Within DFT-r2SCAN, a Ga atom (bonded to 5 O; 3.53 Å from the defect) at an O vacancy holding one H (charge +1; as H on metal; the missing O was bonded to 1 In and 2 Ga; nearest metals Ga at 1.7 Å, In at 2.2 Å, Ga at 2.5 Å, Zn at 3.0 Å and Ga at 3.5 Å) in amorphous InGaZnO4 of low density (5.53 g/cm³) (remark: not checked against measurements; a learned potential made the glass; without the cell's charged background, about 0.2 eV higher per unit of positive charge; with the core hole its sign may differ) is found to have an initial-state Ga 1s core-level shift (CLS) from the mean Ga binding energy in the defect-free film of 0.50 eV and an initial-state Ga 1s core-level binding energy shift relative to the same atom in the defect-free structure of 0.07 eV.